First-principles data

Formula & Symmetry & Case & Theory & Remark & Result \\
\hline
WMoSe$_4$ & P$\bar{6}$m2 & +1% biaxial strain in the (0001) plane & GFN1-xTB (tight binding) & - & hole mass (harmonic mean over directions) 0.631 m_e; energy relative to the unstrained cell 2.098 meV/atom; mean in-plane stress, positive in tension 1.736 GPa \\
ilmenite-type calcium metastannate & - & - & DFT-PBE & doubtful & hole mass (harmonic mean over directions) 2.237 m_e \\
Sr$_2$HfPbO$_6$ & Fm$\bar{3}$m & - & DFT-r2SCAN & doubtful & hole mass (harmonic mean over directions) 1.260 m_e \\
GeSiO$_4$ & P$\bar{4}$2$_1$m & - & DFT-r2SCAN & - & hole mass (harmonic mean over directions) 1.287 m_e \\
PdF2-type magnesium difluoride & - & at 10 GPa & DFT-PBEsol & doubtful & hole mass (harmonic mean over directions) 2.746 m_e \\
InAlO$_3$ & R3c & +0.5% biaxial strain in the (11-20) plane & DFT-PBEsol & - & hole mass (harmonic mean over directions) 2.588 m_e; energy relative to the unstrained cell 0.415 meV/atom; mean in-plane stress, positive in tension 1.607 GPa \\
CdMg$_3$O$_4$ & P3m1 & - & PBEsol+D3 & - & hole mass (harmonic mean over directions) 1.129 m_e \\
Sn$_3$SSe$_5$ & R3 & +1.5% biaxial strain in the (0001) plane & LAK & - & hole mass (harmonic mean over directions) 0.551 m_e \\
hafnium germanate & P$\bar{4}$2$_1$m & - & DFT-r2SCAN & - & hole mass (harmonic mean over directions) 1.888 m_e; shear modulus (Hill average) 124.2 GPa; Young's modulus (Hill average) 316.9 GPa; elastic constant C11 305.6 GPa; elastic constant C12 190.6 GPa \\
TiSn$_2$SiO$_8$ & P3m1 & at 1 GPa & DFT-PBEsol & doubtful & hole mass (harmonic mean over directions) 3.053 m_e \\
ZrSn$_3$S$_8$ & - & nanosheet, +1.2% biaxial strain in its plane & DFT-r2SCAN & - & hole mass (harmonic mean over directions) 0.408 m_e; energy relative to the unstrained cell 3.050 meV/atom; mean in-plane stress, positive in tension 1.070 N/m \\
B6N5P & R3 & -3.6% biaxial strain in the (0001) plane, other dimensions held & GFN1-xTB (tight binding) & - & hole mass (harmonic mean over directions) 0.997 m_e; energy relative to the unstrained cell 52.76 meV/atom; mean in-plane stress, positive in tension -37.07 GPa \\